- amorphous InGaZnO₄, O atom (bonded to 1 In and 2 Ga; 3.02 Å from the defect) at interstitial H (charge +1; as a hydroxyl; nearest metals Ga at 2.4 Å, Zn at 2.5 Å, In at 2.7 Å, Ga at 2.8 Å and In at 3.1 Å): HSE06 on r²SCAN geometries (remark: such values missed their lab check; a learned potential made the glass) NQCC C_Q for ¹⁷O 5.59 MHz